r2SCAN+rVV10 gives Co<sub>3</sub>NiSi<sub>8</sub> [C2/m] (uniaxial strain ∥ [001]: -2.4%) a mean density of states in a window of roughly ±0.4 eV centred on E<sub>F</sub> of 0.245 states/eV per atom, a strain energy per atom of 5.142 meV per atom and a stress along the uniaxial loading direction (positive for tension) of -5.638 GPa.